Computed values

| Compound | Symmetry | System | Method | Remark | Result |
|---|---|---|---|---|---|
| cubic carborundum | F4̄3m | substitutional W on the Si site at the Si core of a Lomer dislocation, Burgers vector 1/2⟨110⟩, line along ⟨110⟩, glide plane (001), core structure: 5/7 ring, one defect per 12.3 Å of line | r2SCAN | the crystal between the cell's cores is strongly sheared | dNN(W) at the dislocation core, q = +2 1.93 Å; Löwdin atomic charge of W at the dislocation core (defect charge state +2) 1.23 e; core-centre distance of the minimum-energy site, charge +2 2.4 Å; excess Voronoi volume, in the undecorated dislocation core, of the lowest-energy site for defect charge +2 12.6 % |
| Si | Fd-3m | W on Si's site at the Frank partial of interstitial type, Burgers vector 1/3⟨111⟩, line along ⟨110⟩, fault plane (111), core structure: 5/7 ring, with every atom fourfold, one defect per 15.4 Å of line | r2SCAN | - | dNN(W) at the dislocation core, q = 0 2.36 Å; Löwdin atomic charge of W at the dislocation core (defect charge state 0) 0.28 e; core-centre distance of the minimum-energy site, charge 0 2.5 Å; excess Voronoi volume, in the undecorated dislocation core, of the lowest-energy site for defect charge 0 4.7 % |